Computed values

With r2SCAN, we obtain for S substituting for Ir at the Σ5 (310)[001] symmetric tilt grain boundary in IrAl with the CsCl structure (solute on the Ir site 0.9 Å away from the interface plane, boundary area of 0.85 nm² per solute atom) (remark: not checked against measurements) a ΔE_seg from a substitutional site in bulk IrAl (negative = attractive) of -1.59 eV.